DFT results

Formula; Symmetry; System; Method; Nearest-neighbour distance dNN of Ru (neighbour: Se), charge +3 [angstrom]; off-center displacement of Ru (charge state +3) [angstrom]; Nearest-neighbour distance dNN of Ru (neighbour: Se), charge +2 [angstrom]; off-center displacement of Ru (charge state +2) [angstrom]; Nearest-neighbour distance dNN of Ru (neighbour: Se), charge +1 [angstrom]; off-center displacement of Ru (charge state +1) [angstrom]
rock-salt PbSe; Fm-3m; Ru_Pb defect; r2SCAN+rVV10; 2.55; 0.00; 2.58; 0.02; 2.57; 0.04